Zn4MnTe4Se in No. 82 by r²SCAN+rVV10 -> cell volume per atom 27.4 Å³/atom
Sr4SbAsO in No. 107 by HSE06 hybrid DFT -> calculated bandgap 1.74 eV
Fe2Cd in Fd-3m, (111) surface by r2SCAN meta-GGA -> electron work function 3.92 eV
K2TeBr4 in No. 139 by diffusion Monte Carlo on cohesion (with LDA's fixed nodes, against r²SCAN+rVV10) -> cohesive energy correction ΔE_coh from diffusion quantum Monte Carlo -0.05 eV per atom
NiAuSn in No. 62 by r2SCAN meta-GGA -> cell volume per atom 17.6 Å³/atom
(010) MnNiSi2 surface in No. 4 by r2SCAN meta-GGA -> surface energy 1.68 J/m^2
(110) MgMnTe2 surface in No. 122 by r2SCAN meta-GGA -> surface energy 0.39 J/m^2
Nb2Cr2C3 in No. 12 by GGA-PBEsol -> modulus of rigidity 164 GPa, E 406 GPa
TiAsTe in Immm by r2SCAN meta-GGA -> ρ 6.81 g/cc, energy above the lowest-energy combination of other phases 14 meV/atom, density of states at the Fermi level 0.12 per eV per atom
alpha-LiGaO2 in No. 166 by r2SCAN meta-GGA -> B_0 141 GPa
alpha-Si3N4 by diffusion Monte Carlo on cohesion (with LDA's fixed nodes, against r²SCAN) -> cohesive energy correction ΔE_coh from diffusion quantum Monte Carlo 0.08 eV per atom
Ca2CoSi2O7 in No. 113 by r²SCAN+U -> ρ 3.33 g/cc, energy above the lowest-energy combination of other phases 15 meV/atom